Calculated properties

hexagonal CdZnAsF (space group P-6m2, hexagonal), external pressure of 6 GPa by PBEsol => atomic volume 19.3 Å³/atom